α-cristobalite SiO₂(101) surface with 4.9 NH₂/nm², reaction N-H* + GaMe3 → N-GaMe2* + CH4 (first ligand exchange), simulation box cross-sectional area: 1.63 nm2
functional: transition-state theory on rev-vdW-DF2//r2SCAN+rVV10
remark: r2SCAN+rVV10 missed its lab check on barriers; the surface is metastable, as it has a lower form
common logarithm of the rate coefficient in s⁻¹ for reaction from the adsorbed state at T = 300 °C: 1.9
common logarithm of the rate coefficient in s⁻¹ for reaction from the adsorbed state at T = 400 °C: 3.5